{"formula": "abstraction SiH2Cl2(g) + SiCl3(g) → SiH2Cl(g) + SiCl4(g)", "xc": "PW6B95-D3(BJ)//ωB97X-D3(BJ)", "reaction enthalpy ΔHr (298 K) [kJ mol⁻¹]": 9.0}
{"formula": "gas-phase reaction TaH5 + H2S → TaH4(SH) + H2", "xc": "CCSD(T)//PBE0-D3(BJ)", "remark": "not checked against measurements", "ΔrH(298 K) [kJ mol⁻¹]": -144.1}